Calculated properties

[r²SCAN] SrCa₂AsN in No. 123: avg. Bader charge (Sr) = 1.37 e, avg. Bader charge (Ca) = 1.40 e, avg. Bader charge (As) = -2.12 e, avg. Bader charge (N) = -2.05 e
[r²SCAN] Sc₂PTe in No. 160: avg. Bader charge (Sc) = 1.62 e, avg. Bader charge (P) = -1.96 e, avg. Bader charge (Te) = -1.27 e
[r²SCAN] RhIrPt in No. 129: avg. Bader charge (Rh) = 0.15 e, avg. Bader charge (Ir) = -0.03 e, avg. Bader charge (Pt) = -0.13 e
[r2SCAN+rVV10] HgCd₂In₂Br₆ in No. 10: avg. Bader charge (Hg) = -0.01 e, avg. Bader charge (Cd) = 1.09 e, avg. Bader charge (In) = 0.70 e, avg. Bader charge (Br) = -0.59 e
[r2SCAN+rVV10] La₂Al₂Se in No. 166: avg. Bader charge (La) = 1.48 e, avg. Bader charge (Al) = -0.76 e, avg. Bader charge (Se) = -1.43 e
[r²SCAN] Ba2EuCmO6 in Fm-3m: avg. Bader charge (Ba) = 1.60 e, avg. Bader charge (Eu) = 2.04 e, Bader partial charge averaged over Cm sites = 2.30 e, avg. Bader charge (O) = -1.26 e
[r²SCAN] Y₂Ru₂In in No. 71: avg. Bader charge (Y) = 1.59 e, avg. Bader charge (Ru) = -1.45 e, avg. Bader charge (In) = -0.28 e
[r²SCAN] Er₂(C₂O₄)(HPO₃)₂·4H₂O in No. 2: avg. Bader charge (Er) = 2.33 e, avg. Bader charge (H) = 0.39 e, avg. Bader charge (C) = 1.76 e, avg. Bader charge (P) = 3.67 e, avg. Bader charge (O) = -1.39 e